First-principles data

Crystal	Symmetry	Method	Average volume per atom [Å^3/atom]
Cu6Pd3Te5	I4/mmm	r2SCAN+rVV10	18.5
MgTi3Ta2Mo2C8	R-3m	r2SCAN meta-GGA	10.6
ordered Mg0.5Hg0.125Cd0.25Zn0.125Sb2	P1	r2SCAN+rVV10	34.5
Ga2GeTe4	I4	r2SCAN+rVV10	30.2